DFT results

At the GGA-PBEsol level, the band of the Si-O stretch of OH bonded to Si (mixed with the motion of the slab's own bonds; the lower in wavenumber of 2 such; 4 modes per cell) at the reacting site before the step O-H* + SiMe2(NMe2)2 → O-SiMe(NMe2)2* + CH4 on OH-terminated amorphous SiO₂ (4.1 OH nm⁻²) (1.5 nm² surface cell) (remark: such values missed their lab check in r2SCAN+rVV10; one small patch, and a learned potential made the glass) shows a harmonic wavenumber (intensity-weighted mean) of 944 cm-1.